A 2D form of W2MoS4Se2 was studied in HSE06 (remark: doubtful), where its ionization potential equals 6.2 eV.
B at the C position (B_C) (next to 3 Ti and 3 Zr) in trigonal ZrTi2C3 in P-3m1, no. 164 (site fraction 1/12) was studied in PBE, where its substitution energy equals 1.1 eV.